DFT results

We ran HSE06-D3(BJ) on r²SCAN+rVV10 geometries on a bilayer of GaSe-type In2SSe (Se-In-In-S from the bottom) on GaSe-type In2SSe (S-In-In-Se from the bottom) midway between AbbA BaaB and AbbA CbbC stacking (site order: bottom to top, uppercase = anion) (remark: not checked against measurements; sensitive to the layer spacing, which this method didn't relax) and found that its total energy relative to AbbA BaaB stacking is 23.10 meV per unit cell.